Formula, Space group, Case, Method, Remark, Result
orthorhombic PdK2H3Cl, "Amm2, #38", -, PET-MAD-S 1.6 (machine-learned potential), -, Voigt–Reuss–Hill shear modulus 9.02 GPa; isotropic Young's modulus in the Voigt–Reuss–Hill (VRH) scheme 21.49 GPa; Poisson's ratio νH in the Hill approximation 0.192; polycrystalline longitudinal sound velocity 2.930 km s⁻¹; polycrystalline shear wave velocity 1.810 km s⁻¹; Debye characteristic temperature from elastic data 221.9 K
Ba3Ni2O6, I4/mmm, "-2.4% biaxial strain in the (100) plane, other dimensions held", PBEsol, -, magnetic moment per atom 0.1 μ_B/atom
orthorhombic Ni2Pd3RuSi3, "Amm2, #38", -, PBEsol, without LO-TO splitting, highest phonon wavenumber at q = 0 (without LO–TO splitting) 413 cm-1
orthorhombic AgPd4Mo, "Pmmm, #47", (010) in-plane biaxial strain of +2.4%, r2SCAN, -, V/N 16 Å³ per atom